Simulation summary

crystal  system  theory  remark  result
amorphous In-Ga-O with In:Ga = 1:5  Ga atom (with a share of the trapped electrons; neighbours O at 1.95, 2.04 and 2.15 Å; nearest metal Ga at 2.50 Å; 1.75 Å from the defect) at an O vacancy holding one H (charge -1; as H on metal; the missing O was bonded to 3 Ga; nearest metals Ga at 1.8 Å, Ga at 1.8 Å, Ga at 2.0 Å, Ga at 3.3 Å and Ga at 3.6 Å)  r²SCAN  such values missed their lab check; a learned potential made the glass; metals trap two of the electrons, and in HSE06 such forms are almost never as stable as charge +1  C_Q (e²qQ/h) of ⁷¹Ga -25.2 MHz; asymmetry parameter of the nuclear quadrupole interaction 0.53
amorphous In-Ga-Zn oxide (In:Ga:Zn = 2:3:1)  Ga atom (bonded to 4 O at 1.84 to 1.91 Å), defect-free, quenched sample 8  LAK on r²SCAN geometries  such values missed their lab check; a learned potential made the glass  C_Q (e²qQ/h) of ⁷¹Ga 11.5 MHz
amorphous Ga-Zn oxide (Ga:Zn = 5:1)  Ga atom (bonded to 4 O at 1.85 to 1.87 Å), defect-free, quenched sample 8  r²SCAN with semicore states  such values missed their lab check; a learned potential made the glass  C_Q (e²qQ/h) of ⁷¹Ga 12.4 MHz
amorphous Ga-Zn-O with Ga:Zn = 1:2  Ga atom (bonded to 4 O; 3.96 Å from the defect) at an O vacancy (charge 0; the missing O was bonded to 1 Ga and 2 Zn; nearest metals Ga at 1.5 Å, Zn at 1.5 Å, Zn at 2.1 Å, Ga at 3.2 Å and Zn at 3.4 Å)  HSE06 on r²SCAN geometries  such values missed their lab check; a learned potential made the glass  C_Q (e²qQ/h) of ⁷¹Ga -11.8 MHz
amorphous Ga-Zn oxide (Ga:Zn = 2:1)  Ga atom (bonded to 5 O; 3.61 Å from the defect) at an O vacancy (charge 0; the missing O was bonded to 2 Ga and 2 Zn; nearest metals Zn at 1.6 Å, Zn at 1.6 Å, Ga at 1.9 Å, Ga at 2.5 Å and Ga at 3.5 Å)  r²SCAN  such values missed their lab check; a learned potential made the glass  C_Q (e²qQ/h) of ⁷¹Ga 7.9 MHz; asymmetry parameter of the nuclear quadrupole interaction 0.78
amorphous In-Ga oxide (In:Ga = 2:1)  Ga atom (bonded to 4 O; to 5 O without the defect; 3.93 Å from the defect) at interstitial H (charge -1; as a hydroxyl; nearest metals Ga at 2.4 Å, In at 2.5 Å, In at 2.6 Å, In at 2.6 Å and In at 2.9 Å)  r²SCAN  such values missed their lab check; a learned potential made the glass; it may ionize in a larger cell; metals trap two of the electrons, and in HSE06 such forms are almost never as stable as charge +1  C_Q (e²qQ/h) of ⁷¹Ga -22.8 MHz; asymmetry parameter of the nuclear quadrupole interaction 0.39
amorphous Ga2O3  Ga atom (bonded to 4 O; 3.60 Å from the defect) at an O vacancy (charge 0; the missing O was bonded to 3 Ga; nearest metals Ga at 1.6 Å, Ga at 1.8 Å, Ga at 2.1 Å, Ga at 3.1 Å and Ga at 3.3 Å)  r²SCAN  such values missed their lab check; a learned potential made the glass  C_Q (e²qQ/h) of ⁷¹Ga 21.2 MHz; asymmetry parameter of the nuclear quadrupole interaction 0.82
amorphous 1:4:1 indium-gallium-zinc oxide  Ga atom (neighbours O at 1.89, 1.91, 1.99 and 2.06 Å; H at 1.58 Å; nearest metal In at 2.99 Å; 1.58 Å from the defect) at an O vacancy holding one H (charge -1; as H on metal; the missing O was bonded to 2 Ga; nearest metals Ga at 1.9 Å, Ga at 2.3 Å, Zn at 2.6 Å, Ga at 2.9 Å and Zn at 3.0 Å)  r²SCAN  such values missed their lab check; a learned potential made the glass; metals trap two of the electrons, and in HSE06 such forms are almost never as stable as charge +1  C_Q (e²qQ/h) of ⁷¹Ga -20.0 MHz; asymmetry parameter of the nuclear quadrupole interaction 0.10